compound  space group  system  functional  result
ZrFe2Si2  I4/mmm, #139  -  r2SCAN  volume 14.3 Å³ per atom
BaGeH3  C2, #5  -  HSE06  calculated band gap 1.88 eV
K2LiTlCl6  Fm-3m, #225  gap: HSE06, wavelength: 589, thickness: 500  an independent-particle absorption spectrum (r2SCAN+rVV10, shifted to HSE06's gap)  Abbe number 19.1
CsLaS2  R3m, #160  -  HSE06  calculated least direct gap 3.70 eV